First-principles data

an O vacancy with 2 neighboring O replaced by 2 N, near the a-SiO₂/a-InGaZnO₄ interface (at a depth of 3.3 Å in amorphous InGaZnO₄ from interface 1) was studied in DFT-HSE06 (remark: one site in one model; this method missed its lab check), where its isotropic 14N hyperfine splitting constant of the atom bearing the most spin density, in the +1 charge state equals 28.6 MHz.